First-principles data

r2SCAN+D3(BJ) run on VSe2 [R3m], sheet, 1 layer finished: ionization potential (IP) = 5.89 eV
r2SCAN+D3(BJ) run on HgAg2GeS3Te(010) surface [Cm, monoclinic], 8.0 Å thick film finished: ionization potential (IP) = 6.05 eV
HSE12s run on Co3Ni [Pmmn], (100) surface, 7.9 Å film (remark: doubtful: it includes the strain energy of another functional's geometry) finished: surface energy γ = 0.86 J m⁻²
r2SCAN+D3(BJ) run on vanadium ditelluride [R3m, rhombohedral], atomically thin sheet, 1L nanosheet finished: magnetic moment per atom = 0.33 μB/atom